AuSc (Cmcm)
functional: r2SCAN
calculated E$_g$: 0.00 eV
measured: AuSc (CsCl type, Pm-3m): band gap = 0 eV (a metal, no gap)

PuSr$_2$K$_2$O$_6$ (C2/m)
functional: HSE06
calculated E$_g$: 2.67 eV